Computed values

Compound; Space group; System; Functional; Distance from the Mo atom to its nearest neighbour, B (charge -2) [Å]; Distance from the Mo atom to its nearest neighbour, B (charge -3) [Å]
Al₇BN₈; Cm; Mo in an interstitial position, ordered phase of the alloy; DD-RSH-CAM; 1.86; 1.89